Calculated properties

compound & case & theory & remark & result \\
\hline
β-Si$_{3}$N$_{4}$(0001) surface with 6.0 NH$_{2}$ groups and 6.0 NH groups per nm² & etch step (*N)2(*NH)ZrF + HF(g) + H2O(g) → (*N)2ZrF2···*NH2 + H2O(g) (HF adding across the Zr-N back bond (to *NH), with H2O as the proton's relay; Zr in place of the reacting Si atom; the site also has a dative bond to *NH), simulation cell of 1.50 nm² & r2SCAN+rVV10 & not checked against measurements; a proton is already shared or passed in the adsorbed state & pre-reaction coadsorption energy of the two molecules (negative values indicate binding) -1.50 eV \\
amorphous SiO2 with 1.4 free OH per nm² & etch step (*O)3Si(OH) + HF(g) + NH3(g) → (*O)2SiF(OH) + *OH + NH3(g) (HF breaking the Si-O back bond, with NH3 as the proton's relay), at the Si that starts bonded to O at 1.62, O at 1.63, O at 1.65 and O at 1.66 Å, whose 1.66 Å bond breaks, 1.45 nm² cell & HSE06-D3(BJ)//r2SCAN+rVV10 with a ωB97M-V cluster correction & not checked against measurements; one patch of a glass that a learned potential made; one site of one small amorphous model; the surface is metastable, as it has a lower form & pre-reaction coadsorption energy of the two molecules (negative values indicate binding) -1.34 eV; ΔE$_{rxn}$ from isolated reactants to adsorbed products (before desorption) -2.69 eV \\